Simulation summary

r2SCAN-D4//ωB97X-D3(BJ) run on intermediate in the gas-phase formation of Cu(CH3) and Ga(CH3)2Cl from CuCl and Ga(CH3)3 via ligand exchange, spin singlet, original and newly formed bonds coexisting (remark: not checked against measurements) finished: enthalpy relative to the separated reactants at 298 K = -157.9 kJ mol⁻¹
LDA run on an α-In2Se3-type monolayer of GaInSe3 (Se-Ga-Se-In-Se from the bottom), the polar form is the one with its fourfold metal below, in a form with sixfold metals and the middle anion centred (AbCaB), on the polar form's lattice (remark: not checked against measurements) finished: energy relative to the polar phase = 392.68 meV per 5-atom cell
rev-vdW-DF2//r2SCAN+rVV10 run on NiCl2 (10-14) with one NiCl2 unit added, reaction Ni* + 2 Cl* + HBr(g) → NiClBr(g) + HCl(g) at the added Ni atom (originally bonded to 4 Cl), cell area 1.44 nm² (remark: r2SCAN+rVV10 missed its lab check on which materials etch; its electronic state is in doubt) finished: overall energy of reaction per atom etched = 0.89 eV
rev-vdW-DF2 + harmonic transition-state theory run on near-surface P diffusion into the Si-terminated (112) slab of tetragonal MoSi2, θ_P = 1.2 atoms/nm², lowest surface minimum → lowest subsurface minimum ≤ 2.15 Å deep (remark: not checked against measurements; the saddle leads to a state with a displaced host atom) finished: log₁₀ rate constant (s⁻¹) at 200 °C = -33.5, log₁₀ rate constant (s⁻¹) at 300 °C = -25.4, log₁₀ rate constant (s⁻¹) at 400 °C = -19.8
PBEsol on HSE06 geometries run on Al2O3 on cation-terminated In0.5Ga0.5As(001), O vacancy (charge +2; 0.8 Å into the amorphous Al2O3 from the interface; nearest its centre are In at 2.5 Å, Al at 2.9 Å and O at 2.9 Å) in a stack (remark: atoms' shifts narrowly missed their lab check; one small model of the interface; the alloy is an ordered stand-in; atoms move off their sites) finished: defect-induced initial-state In 3d CLS of a single atom at 2.5 Å from the centre of the defect = 0.98 eV, defect-induced initial-state Al 2p CLS of a single atom at 2.9 Å from the centre of the defect = 0.69 eV, initial-state ΔBE(O 1s) due to the defect (single atom, lower ΔBE of 2 site types 2.9 Å from defect center) = 0.52 eV, defect-induced initial-state O 1s binding-energy shift for one atom 2.9 Å from the defect center (higher-valued of 2 site types at that distance) = 0.81 eV, defect-induced initial-state Ga 2p CLS of a single atom at 3.2 Å from the centre of the defect = 0.75 eV, defect-induced initial-state O 1s CLS of a single atom at 3.2 Å from the centre of the defect = 0.93 eV
HSE06 ΔSCF run on Si3N4 on polar GaN surfaces, Ga atom (bonded to 4 N at 1.85 to 1.99 Å; 2.5 Å from the defect's centre; 1.6 Å into the GaN from the interface at the N face (000-1) of GaN) at a Si dangling bond (backed by three N) (charge +1; 0.6 Å into the amorphous Si3N4 from the interface at the N face (000-1) of GaN) in a stack (remark: atoms' shifts narrowly missed their lab check; one small model of the interface) finished: Ga 2p CLS vs. the same atom with the defect absent = 0.92 eV
PBEsol run on an α-In2Se3-type monolayer of Al2Se3, relaxed from a polar start, fourfold metal below and sixfold above (remark: not checked against measurements; another form is lower than the polar one) finished: E_v vs. top-surface vacuum level = -6.457 eV, CBM energy referenced to the top-surface vacuum level = -4.904 eV
RPBE//r2SCAN+rVV10 run on (100) HfF4 surface, ligand transfer F* + GaCl3 → Cl* + GaFCl2, which hands Cl to a top Hf atom (originally bonded to 6 F), cell area 1.52 nm² (remark: r2SCAN+rVV10 missed its lab check on barriers; a higher saddle may lie on the way) finished: intrinsic activation energy (relative to the adsorbed reactant) = 0.54 eV, energy of the transition state relative to the isolated reactants = 0.58 eV, activation energy of the reverse reaction, measured from the adsorbed products = 0.09 eV, overall barrier including desorption (largest rise from any state to a later one) = 0.69 eV